Computed values

Within PBE, trigonal Sn3Ge2C in P3m1, no. 156 is found to have a density of 5.939 g/cm³, a mean distance to the nearest neighbour of 2.384 Å, a lattice constant a of 3.561 Å, a lattice constant c of 13.07 Å and a mean distance from the C site to its 4 nearest neighbours of 2.153 Å.
Within vdW-DF-C09, 1T-platinum diselenide in P-3m1, no. 164 (+2.4% biaxial strain in the (0001) plane, other dimensions held) is found to have a density of states within about 0.2 eV of the Fermi level of 0.246 states/eV per atom, an energy relative to the unstrained cell of 16.25 meV/atom and a mean in-plane stress, positive in tension of 5.015 GPa.
Measurements on unstrained SnSe2 (phase not stated) find a band gap of 1.0 eV (single crystal, indirect, forbidden transitions, optical absorption). SnSe2 in Ibam (+0.5% uniaxial strain along [100]) was studied in PBE+D3(BJ), where its calculated band gap equals 0.98 eV.
trigonal ZrSn3S3Se5 in P3m1, no. 156 (on the lattice of TiSn3S3Se5) was studied in HSE03, where its calculated smallest direct gap equals 1.305 eV.
monoclinic AgPd6AuSn4 in C2/m, no. 12 (-1% biaxial strain in the (001) plane) was studied in PBEsol, where its density of states within about 0.4 eV of the Fermi level equals 0.343 states/eV per atom, its energy relative to the unstrained cell equals 1.150 meV/atom and its mean in-plane stress, positive in tension equals -0.973 GPa.
Within Stillinger-Weber (force field), rhombohedral Cd2Zn3SeTe4 in R3m, no. 160 (-1.6% uniaxial strain along [1-100]) is found to have an energy relative to the unstrained cell of 1.479 meV/atom and a uniaxial stress, positive in tension of -0.973 GPa.
Sc2GaN3 in P-3m1 (-2.25% biaxial strain in the (0001) plane, other dimensions held) was studied in PBE, where its energy relative to the unstrained cell equals 19.29 meV/atom and its mean in-plane stress, positive in tension equals -12.88 GPa.
orthorhombic ScBP2 in Amm2, no. 38 was studied in PBEsol, where its longest distance from B to its first shell of neighbours equals 1.983 Å.